Calculated properties

Formula, Space group, Case, Functional, Remark, Substitution energy E_sub [eV]
ordered Ga₁.₅Al₀.₅O₃, R3, "Ge substituting for Ga (Ge_Ga) (site 1 of 3), 1 in 12", AM05, doubtful: it includes the strain energy of another functional's geometry, 2.63